crystal & method & remark & result \\
\hline
Ag_W point defect in suspended monolayer 2H-WSe$_{2}$ & r2SCAN+rVV10 & a lower bound, as the guest's own compounds aren't counted; not checked against measurements & E^f(q = 0) at the W-rich limit, Ag chemical potential set by bulk fcc Ag 5.36 eV; E^f(q = 0) at the Se-rich limit, Ag chemical potential set by bulk fcc Ag 3.74 eV \\
La on Mo's site in free-standing monolayer 2H-MoS2 & DFT-HSE06 & not checked against measurements & formation energy when neutral (from double-hcp La and bcc Mo) 2.87 eV \\
Zr on Mo's site beside a vacancy of Se in free-standing monolayer 2H-MoSe2 & DFT-HSE06 & not checked against measurements & formation energy when neutral (from hcp Zr, bcc Mo and solid Se) 1.89 eV \\
SH substituting for N in freestanding monolayer h-BN & rev-vdW-DF2 & a lower bound, as the guest's own compounds aren't counted; not checked against measurements & formation energy when neutral (B-rich, with S from α-S and H from H2 gas) 0.72 eV; formation energy when neutral (N-rich, with S from α-S and H from H2 gas) 3.27 eV \\
interstitial chromium within the layer of free-standing single-layer 2H-WS$_{2}$ & rev-vdW-DF2 & the same atoms are lower as another defect; its spin or shape changed in this method; not checked against measurements & formation energy for charge state q = 0, with μ_Cr from body-centered cubic Cr 4.48 eV \\